compound & symmetry & case & method & volume [Å³/atom] \\
\hline
Al$_3$Ni$_2$Ru$_4$Ti$_2$Si & I4mm, #107 & - & PET-OMat-S (machine-learned potential) & 13.4 \\
CuPd$_6$Nb & Amm2, #38 & - & r2SCAN & 14.8 \\
Ni$_2$PtPdW$_2$ & P4mm, #99 & - & r2SCAN & 13.7 \\
Sn7Te & Fm-3m & - & r2SCAN & 27.9 \\
IrHfSi$_5$ & P4/mmm, #123 & - & PBEsol & 15.4 \\
Al$_5$AgNi$_2$ & Imm2, #44 & - & HSE06 & 14.1 \\
TiRhAgSn & F-43m & - & LDA & 16.0 \\
LiNbIrAl & P4/nmm & - & SevenNet-0 (machine-learned potential) & 14.5 \\
MoVSnS$_6$ & P3m1, #156 & at 1 GPa & rev-vdW-DF2 & 18.7 \\
Co3Zn2Si & P-3m1 & - & optPBE-vdW & 11.5 \\
Zr5SnSi2 & I4/mcm & - & PET-OMat-S (machine-learned potential) & 20.5 \\
Ge6SnTe8 & R-3 & - & r2SCAN+rVV10 & 30.9 \\
HfZnLaAs$_3$ & P2$_1$/m, #11 & +2.4% uniaxial strain along [001] & PET-MAD-S 1.6 (machine-learned potential) & 23.1 \\
RhFeBaO$_6$ & P312, #149 & at 1.5 GPa & CHGNet 0.3.0 (machine-learned potential) & 14.6 \\
ordered Mg$_{0.25}$Cd$_{0.25}$Hg$_{0.5}$Se & Amm2, #38 & - & MACE-MPA-0 (machine-learned potential) & 29.9 \\
PtSi$_4$ & Ccce, #68 & - & r2SCAN & 15.3 \\
PtNi4Al5 & P4/m & -1% biaxial strain in the (001) plane & SevenNet-l3i5 (machine-learned potential) & 12.6 \\
ordered SnS$_{0.2}$Te$_{0.8}$ & R-3m, #166 & at 2 GPa & r2SCAN & 29.4 \\
AlPd$_4$Mg$_3$ & I4/mmm, #139 & - & PBEsol & 15.1 \\
CsBiSe$_2$ & R-3m, #166 & - & SCAN+rVV10 & 33.7 \\
Bi$_5$InBa$_2$ & I4mm, #107 & -2.4% uniaxial strain along [110] & PBEsol & 32.2 \\
CrFCl$_2$ & Immm, #71 & -1% biaxial strain in the (001) plane & r2SCAN+rVV10 & 18.4 \\
Lu$_2$OS$_2$ & P2$_1$/c, #14 & at 10 GPa & PET-MAD-S 1.6 (machine-learned potential) & 16.6 \\
Mn$_5$B$_3$ & I4/mcm, #140 & - & PBEsol & 8.6 \\
W$_6$Mo & C2/m, #12 & - & WC & 15.8 \\
Mo$_2$NiSi$_2$ & C2/m, #12 & - & PET-OMat-S (machine-learned potential) & 13.4 \\
CdInSbS & R3m & - & B3PW91 & 30.6 \\
PbSnOs & Ima2, #46 & - & PBEsol & 20.5 \\
Sr2Al2Te5 & P-3m1 & - & r2SCAN+D3(BJ) & 35.0 \\
CoCuRbTe$_2$ & I-4m2, #119 & - & r2SCAN & 27.8 \\
CuTiSc$_2$ & P4/mmm, #123 & -1.5% uniaxial strain along [001] & vdW-DF3-opt2 & 18.2 \\
Al$_6$Si$_5$ & R-3c, #167 & - & TPSS & 19.2 \\